Computed values

| Compound | Theory | Remark | Thermodynamic threshold energy at 0 K [eV] |
|---|---|---|---|
| gas-phase dissociative ionization e⁻ + InBr3(OMe2) → InBr2(OMe2)⁺ + Br + 2 e⁻ | r2SCAN-D4//ωB97X-D3(BJ) | not checked against measurements | 10.25 |